crystal, symmetry, functional, remark, excess enthalpy over a mechanical mixture of Pm FeCo2Ni5 and Pm FeCo2Pd5 [meV/atom]
Pd3Ni2Co2Fe, Pm, GGA-PBE, doubtful: it includes the strain energy of another functional's geometry, 28.28